Computed values

compound  symmetry  system  method  remark  result
V_O–2H complex near the interface of m-HfO2(001) on a-SiO2  -  0.2 Å from interface 1, on the monoclinic HfO2 side  HISS  one site in one model; includes a wider rearrangement of the stack; not checked against measurements  binding energy (positive if bound) relative to 2 free H atoms (charge +1 before and after) 5.30 eV
gas-phase protolysis Pt(CH3)2(cod) + CH3CH(CH3)OH → Pt(CH3CH(CH3)O)(CH3)(cod) + CH4  -  cod: 1,5-cyclooctadiene  PW6B95-D3(BJ)//ωB97X-D3(BJ)  the same calculation in ωB97M-V missed its lab check on activation energies  activation enthalpy at 298 K (from separated reactants, singlet path) 120.8 kJ/mol
clean (001) face of TiSi2 in the C54 structure  -  Cl atom (in Cl3W; bonded to W, and to Ti of the surface; one of 2 alike) of reacted WCl6 (split into Cl3W (on Si and Ti) and 3 × Cl (on Ti)), surface coverage 0.64 nm⁻²  r2SCAN+rVV10  the thin slab distorts; the surface is metastable, as it has a lower form; other products may be lower  bond length Cl-W 2.40 Å; bond length Cl-Ti (to the surface) 2.38 Å; height above the adsorbate-free surface's top heavy atom 2.4 Å
Si  Fd-3m  Se on Si's site at the 30° Shockley partial, Burgers vector 1/6⟨112⟩, line along ⟨110⟩, glide plane (111), core structure: glide set, with its core atoms paired along the line, one defect per 15.4 Å of line  DFT-r2SCAN  -  distance from Se to its nearest atom (in the bulk, charge +1) 2.54 Å; Löwdin charge of Se (in the bulk, charge +1) 0.04 e; Hirshfeld moment of Se (in the bulk, charge +1) 0.05 μB
In-Ga-Zn oxide (amorphous, 2:3:1 metal atomic ratio)  -  In atom (neighbours O at 2.08, 2.10, 2.13, 2.19 and 2.31 Å; nearest metal Ga at 3.03 Å; 5.51 Å from the defect) at an O vacancy holding one H (charge 0; as H on metal; the missing O was bonded to 1 In and 2 Ga; nearest metals Ga at 1.8 Å, Ga at 2.0 Å, In at 2.5 Å, In at 2.6 Å and Ga at 3.5 Å)  LAK on r2SCAN geometries  not checked against measurements; a learned potential made the glass; it may ionize in a larger cell; the isotropic part lacks core polarization; this form is never the stable one in HSE06  isotropic ¹¹⁵In hyperfine coupling 302 MHz; principal ¹¹⁵In hyperfine value (smallest in size) 299 MHz; principal ¹¹⁵In hyperfine value (middle in size) 300 MHz; principal ¹¹⁵In hyperfine value (largest in size) 307 MHz
hydroxylated alpha-phase Al2O3 (0001) with 15.3 × 10¹⁴ bridging OH groups per cm²  -  C atom (in CH2Al; bonded to 2 H and Al) of the adsorbed product of the step O-AlMe2* → O-Al(CH2)* + CH4 (earlier: AlMe3 monomer binds at O-H and loses Me as CH4), surface coverage 0.73 nm⁻²  r2SCAN ΔSCF on r2SCAN+rVV10 geometries  its lab check passed, but had no case like this; the product may have lower forms  core-level C 1s binding energy (from the vacuum level of the adsorbate-free surface, calibrated to one measured line) 284.62 eV
C diffusion along the Σ3 (112)[1-10] symmetric tilt grain boundary in fcc Ir  -  -  DFT-r2SCAN  this method missed its lab check  activation energy including any defect formation (along [1-10]) 0.43 eV; activation energy including any defect formation (along [11-1]) 1.78 eV; activation energy in the easiest direction minus the bulk's -1.12 eV; activation energy in the easiest direction minus the bulk's, plus the segregation energy -2.18 eV
non-crystalline Ga-Zn oxide of metal composition Ga:Zn = 5:1  -  Ga atom (bonded to 4 O at 1.85 to 1.91 Å), pristine, quenched model 6  LAK on r2SCAN geometries  such values missed their lab check; a learned potential made the glass  quadrupole coupling C_Q of ⁷¹Ga -18.0 MHz
CH3OH oxidative addition at Ir(Me-amd)(CO) forming IrH(Me-amd)(CH3O)(CO) in the gas phase  -  Me-amd: N,N'-dimethylacetamidinate  ωB97M-V//ωB97X-D3(BJ)  -  Eckart tunneling factor at the highest transition state (100 °C) 1; Eckart tunneling factor at the highest transition state (200 °C) 1; Eckart tunneling factor at the highest transition state (300 °C) 1; Eckart tunneling factor at the highest transition state (400 °C) 1
In-Ga-Zn oxide (amorphous, 1:3:2 metal atomic ratio)  -  Ga atom (bonded to 4 O; 3.78 Å from the defect) at interstitial H (charge -1; as H on metal; nearest metals In at 1.9 Å, Ga at 1.9 Å, Zn at 2.0 Å, Ga at 3.1 Å and Ga at 3.3 Å)  DFT-r2SCAN  not checked against measurements; a learned potential made the glass; usually not the lowest form at this charge; without the cell's charged background, about 0.2 eV higher per unit of positive charge; with the core hole its sign may differ  initial-state Ga 1s binding-energy shift (relative to its element's mean in the defect-free film) 0.28 eV; initial-state Ga 1s binding-energy shift (relative to the same atom without the defect) -0.06 eV
near-interface Ga dangling bond with three N back-bonds at SiO2 on both polar faces of Al0.25Ga0.75N  -  0.6 Å into the Al0.25Ga0.75N from interface 1, the metal face, (0001), of Al0.25Ga0.75N against SiO2, total charge 0, reaction: among the atoms of Ga• + HCl, a step that breaks Ga-Cl, Ga-H, Ga-O and Cl-H and forms Al-Cl and O-H  HISS  one path at one site in one model; a more direct path may be much lower; not checked against measurements  energy of the transition state relative to the neutral dangling bond alone and HCl in the gas -0.22 eV
second intermediate in the aqueous cleavage of the Si-H bond of SiH(NH2)2-H (a cluster model of hydrogen-rich nitride or polysilazane) by HF  -  3 further explicit waters, etchant at 1 mol/L, associative path; at this point: adduct  B3LYP-D4/C-PCM  -  Si-H distance (bond to the leaving group) 1.512 Å
interstitial O near the interfaces of the Si(110)/SiO2/HfO2 stack  -  4.0 Å into the amorphous HfO2 from interface 3, the second interface of SiO2 with HfO2, bonded to 2 Hf + 1 O at charge 0, bonded to 3 Hf at charge -2  DFT-HSE06  one site in one model; one charge is only metastable; the defect moves or rebonds away from this site; its depth differs with its charge; this method missed its lab check; includes rebonding  mass-weighted displacement ΔQ between the charge states (0/-2) 18.9 amu^½ Å
interstitial H near the interfaces of the Si(001)/SiO2/ZrO2 stack  -  0.4 Å into a-ZrO2 from interface 2 (first SiO2-ZrO2 interface), bonded to 1 O for q = +1, to 2 Zr for q = -1  DFT-HSE06  one site in one model; the H stays a proton, with its electrons on the stack's own atoms; this method missed its lab check  isotropic Zr-91 hyperfine coupling of the atom with the most spin (charge state 0) -93.5 MHz
β-SiC  -  Ag_Si defect, 3C polytype, charge -2, spin 1/2, about C3v symmetry, nucleus: Si with 4 C at 1.87 to 1.89 Å, 4.6 Å from the atom with the most spin, mean of 3 alike  DFT-HSE06  the isotropic part lacks core polarization  isotropic ²⁹Si hyperfine coupling a -2.77 MHz; axial ²⁹Si hyperfine coupling b (A∥ = a + 2b) -0.80 MHz
β-Si3N4(0001) (NH2: 6.0 nm⁻², NH: 6.0 nm⁻²)  -  etch step (*N)HfF3 + HF(g) + H2O(g) → *NH + HfF4(g) + H2O(g) (HF breaking the last Hf-N back bond, with H2O as the proton's relay; once the site has reacted with 2 HF; Hf in place of the reacting Si atom; the site also has a dative bond to *NH2), in-plane cell area of 1.50 nm²  rev-vdW-DF2//r2SCAN+rVV10  r2SCAN+rVV10 missed its lab check on barriers; a higher saddle may lie on the way  activation barrier (from the adsorbed state) 1.06 eV; transition-state energy (relative to the separated reactants) -0.39 eV; reverse barrier (from the adsorbed products) 1.53 eV; overall barrier (largest rise from any state to a later one, desorption included) 2.25 eV
vacancy of Mo beside O on Te's site in free-standing monolayer 2H-MoTe2  -  -  DFT-HSE06  the spin is unsure; may be a broken-symmetry spin state; such sites, shapes and spins missed their lab check  net spin moment (charge 0) 0.0 μB; net spin moment (charge -1) 1 μB; net spin moment (charge -2) 0.0 μB
reaction Al(CH3CH(CH2)CH3)(iPr-amd)* → Al(iPr-amd)* + CH3CH(CH2)CH3* on Al/Cu-terminated θ-CuAl2(101)  -  iPr-amd: N,N'-diisopropylacetamidinate  harmonic transition-state theory on rev-vdW-DF2  this method missed its lab check on barriers  log10 of the forward rate constant in s⁻¹ (200 °C) 6.0; log10 of the forward rate constant in s⁻¹ (300 °C) 7.4; log10 of the forward rate constant in s⁻¹ (400 °C) 8.3; log10 of the backward rate constant in s⁻¹ (300 °C, per site at unit coverages) 9.0
Ta(NtBu)(NEt2)3 adsorbed on bare Si0.5Ge0.5(100), with buckled dimers (p(2×2))  -  undissociated, 0.41 molecules/nm²  r2SCAN+rVV10  partly dissociated, with a bond stretched by over 18%; one random arrangement of the alloy  deformation energy of the surface 0.75 eV; deformation energy of the adsorbate 3.34 eV; interaction energy of the deformed adsorbate and surface -6.77 eV; nonlocal dispersion term of the adsorption energy -1.14 eV
hydroxylated wurtzite ZnO(0001), with 5.6 bridging OH per nm²  -  ordered monolayer of the aminosilane C22H49NSi (O-H* + R-SiMe2(NMe2) → O-SiMe2R* + HNMe2, R = octadecyl)  BEEF-vdW on rev-vdW-DF2 geometries  this kind of calculation missed its lab check; the polar slab has an unscreened field  packing density with the lowest energy per molecule (out of 2.22 and 2.77) 2.22 molecules/nm²
a-SiO2/a-InGaZnO4 stack  -  Ga atom (bonded to 3 O at 1.85 to 1.94 Å and 2 Zn at 2.74 to 2.79 Å; 1.6 Å from the defect's centre; 2.8 Å into the amorphous InGaZnO4 from the interface) at an O vacancy (charge 0; 2.2 Å into the amorphous InGaZnO4 from the interface) in a stack  PBEsol ΔSCF on HSE06 geometries  atoms' shifts narrowly missed their lab check; one small model of the interface  core-level Ga 2p binding-energy shift (relative to the same atom without the defect) 0.04 eV; initial-state part of the Ga 2p shift (relative to the same atom without the defect) 0.61 eV; final-state (screening) part of the Ga 2p shift (relative to the same atom without the defect) -0.57 eV
baddeleyite-type HfO2  -  (Nb_Hf + N_O) complex, charge +1, spin 1/2, on the O site with 3 Hf at a mean 2.08 Å, about C1 symmetry, nucleus: O with 3 Hf at 2.17 to 2.27 Å and 1 Nb at 2.20 Å, 2.85 Å from the atom with the most spin  r2SCAN on HSE06 geometries  this charge is never the stable one; in a test radical the isotropic part was over 25% off the all-electron value  isotropic ¹⁷O hyperfine coupling a -8.71 MHz; axial ¹⁷O hyperfine coupling b (A∥ = a + 2b) -4.25 MHz
Hf at the Σ5 symmetric tilt grain boundary with [001] tilt axis and (210) GB plane in bcc Mo  -  areal solute density 1/0.89 nm⁻²  RPBE  the same calculation in r2SCAN missed its lab check  segregation energy from a substitutional site in bulk Mo (negative if bound) (most stable site) -0.55 eV
polar Pca2_1 Hf0.5Zr0.5O2(001) slab between the N faces of two TiN(111) electrodes shorted together  -  8 cation planes thick, ordered alloy, rock-salt TiN strained to the film, abrupt single-domain model, polarization relative to cubic fluorite, 1/2 O removed per outermost cation at the top interface, polarized toward the top interface  PBEsol with a finer k-mesh on r2SCAN+rVV10 geometries  not checked against measurements; an electrode reconstructed; an electrode reconstructed in the reference capacitor; includes any change in the interface's reconstruction  energy change from the stoichiometric interface (relative to O2 at 0 K, uncorrected) 1.92 eV per O removed
SiO2 on Si(001)  -  Si atom (bonded to 1 H at 1.48 Å and 3 Si at 2.33 to 2.34 Å; bonded to the added H; 1.9 Å into the Si from the interface) at P on Si's site with added H (charge 0; 3.2 Å into the Si from the interface) in a stack  r2SCAN ΔSCF on HSE06 geometries  atoms' shifts narrowly missed their lab check; one small model of the interface; the frozen core made Si's shifts 12% too large in test molecules  core-level Si 2p binding-energy shift (relative to the mean line inside the Si without the defect) -0.17 eV
2H-MoSe2  -  Bi_Mo defect  DD-RSH-CAM  not converged with the cell's size; spin-orbit coupling matters here, and is left out; this method missed its lab check  transition level above valence band (0/-1) 0.50 eV; transition level below conduction band (0/-1) 0.88 eV
hydroxylated (0001) slab of hexagonal La2O3 bearing 10.0 OH per square nanometer of surface  -  reaction O-AlMe2* + H2O → O-AlMe(OH)* + CH4 (co-reactant's ligand exchange; following O-H* + AlMe3 → O-AlMe2* + CH4; the grafted Al is bonded to one O and one OH of the surface), surface supercell of 1.20 nm²  transition-state theory on r2SCAN+rVV10  this method missed its lab check on barriers; a higher saddle may lie on the way; the barrier may be largely the molecule's release from another site  log10 of the rate constant of crossing the barrier in s⁻¹ (from the adsorbed state, 400 °C) 5.1
ordered Mg0.5Zn0.5Se  P-4m2  Cu_Mg defect, alloy with ordered site occupancies  DD-RSH-CAM  this method missed its lab check on levels  zero phonon line (hole capture at charge -1) 2.28 eV; relaxation energy (hole capture at charge -1) 0.25 eV; mean phonon energy (hole capture at charge -1) 30 meV; lower bound on the Huang Rhys factor (hole capture at charge -1) 8.5; classical barrier to nonradiative capture (hole capture at charge -1) 4.07 eV; emission peak if radiative (hole capture at charge -1) 2.02 eV
InP  -  (V_In + N_P) complex, trigonal C_3v center, charge q = -3  RPBE at r2SCAN's lattice  -  mean distance from N to 3 In neighbours (for the defect's N, 64-site cell, one k-point) 2.138 Å
HCl-modified GaN(0001) (7.6 HCl adsorbed per nm², top Ga initially 75% OH-capped and 25% H2O-capped)  -  removal of one surface atom as GaCl3(g), cell area 1.05 nm²  rev-vdW-DF2//r2SCAN+rVV10  not checked against measurements; a rebuilt layer, which a real surface needn't reach; an upper bound; the polar slab has an unscreened field; the starting surface has a lower form  removal energy (at the easiest site found, with any ligands taken from the surface) 3.07 eV
Ge  -  (S_Ge + C_Ge) complex, at the measured lattice, charge +1, spin 1/2, about C3v symmetry, nucleus: Ge with 4 Ge at 2.44 to 2.46 Å, 3.52 Å from the atom with the most spin, mean of 3 alike  DFT-HSE06  -  net spin on the atom (in its Voronoi cell) 0.037 electrons; net s spin on the atom (in its PAW sphere) 0.004 electrons; net p spin on the atom (in its PAW sphere) 0.021 electrons; net d spin on the atom (in its PAW sphere) 0.001 electrons
Ca on Ga's site with added H near the interface of Al2O3 on GaN(0001)  -  3.3 Å inside GaN from interface 1, Al2O3/GaN on the (0001) Ga face  DFT-HSE06  one site in one model; not checked against measurements  binding energy (positive if bound) relative to interstitial H 5.1 Å into the GaN (Fermi level at the VBM of GaN) 0.75 eV